{"formula": "gaseous SbO2(OH)", "case": "name: hydroxodioxoantimony", "xc": "G0W0@ωB97X-D3(BJ)//ωB97X-D3(BJ)", "remark": "not checked against measurements", "binding energy of the occupied level numbered 2 from the HOMO, degenerate sets counted once [eV]": 11.9, "binding energy of the occupied level numbered 3 from the HOMO, degenerate sets counted once [eV]": 12.6, "binding energy of the occupied level numbered 4 from the HOMO, degenerate sets counted once [eV]": 13.3, "binding energy of the occupied level numbered 5 from the HOMO, degenerate sets counted once [eV]": 14.2, "binding energy of the occupied level numbered 6 from the HOMO, degenerate sets counted once [eV]": 14.5, "binding energy of the occupied level numbered 7 from the HOMO, degenerate sets counted once [eV]": 16.6}
{"formula": "gaseous SbHBr2", "case": "name: dibromohydridoantimony", "xc": "G0W0@ωB97X-D3(BJ)//ωB97X-D3(BJ)", "remark": "not checked against measurements", "binding energy of the occupied level numbered 2 from the HOMO, degenerate sets counted once [eV]": 10.6, "binding energy of the occupied level numbered 3 from the HOMO, degenerate sets counted once [eV]": 10.9, "binding energy of the occupied level numbered 4 from the HOMO, degenerate sets counted once [eV]": 11.9, "binding energy of the occupied level numbered 5 from the HOMO, degenerate sets counted once [eV]": 12.8, "binding energy of the occupied level numbered 6 from the HOMO, degenerate sets counted once [eV]": 13.2, "binding energy of the occupied level numbered 7 from the HOMO, degenerate sets counted once [eV]": 18.4}